amorphous Si2N2O with 1.7 NH2, 3.4 OH and 3.4 NH per nm², etch step (*NH)(*O)Si(OH)2 + H2O(g) + H2O(g) → (*O)Si(OH)3 + *NH2 + H2O(g) (H2O breaking the Si-N back bond, with a second H2O as the proton's relay; once the site has reacted with 1 H2O), at the Si that starts bonded to O at 1.62, O at 1.63, O at 1.66 and N at 1.71 Å, whose 1.71 Å bond breaks, 1.18 nm² cell
functional: r²SCAN+rVV10
remark: one patch of a glass that a learned potential made; one site of one small amorphous model; the surface is metastable, as it has a lower form
barrier ZPE correction (referenced to the adsorbed initial state): -0.11 eV
change in zero-point energy from the separated reactants to the transition state: 0.10 eV
zero-point energy correction to the co-adsorption energy of the two reactant molecules: 0.22 eV

an extra Ni atom in amorphous La2O3, charge +3, Fermi level at mid-gap, mean over cells' lowest sites
functional: r²SCAN+rVV10 on r²SCAN geometries
remark: not checked against measurements; a learned potential made the glass; the glass settled further in some cells
formation energy in the Ni-rich limit (bulk Ni reference): 1.84 eV
solution energy relative to a free Ni atom: -3.01 eV

amorphous 2:3:1 indium-gallium-zinc oxide, Ga atom (bonded to 5 O; to 4 O without the defect; 3.92 Å from the defect) at interstitial H (charge -1; as a hydroxyl; nearest metals Zn at 2.3 Å, Zn at 2.4 Å, In at 2.6 Å, Ga at 2.6 Å and Ga at 2.7 Å)
functional: LAK on r²SCAN geometries
remark: such values missed their lab check; a learned potential made the glass; metals trap two of the electrons, and in HSE06 such forms are almost never as stable as charge +1; includes a lasting rearrangement of the glass; the sign means little, as η is near 1
⁷¹Ga quadrupolar coupling constant C_Q: -15.8 MHz

beta-gallium sesquioxide [C2/m, monoclinic], Mg-for-Ga substitution adjacent to a Mg-for-Ga substitution, charge 0, spin 1, on the Ga site with 4 O at a mean 1.84 Å and the Ga site with 6 O at a mean 2.00 Å, about C1 symmetry, nucleus: Mg with 4 O at 1.87 to 1.99 Å, part of the defect, 1.97 Å from the atom with the most spin
functional: PBEsol on HSE06 geometries
remark: the isotropic part lacks core polarization
isotropic hyperfine constant a(²⁵Mg): 2.50 MHz
b(²⁵Mg) = (A∥ − a)/2: 0.09 MHz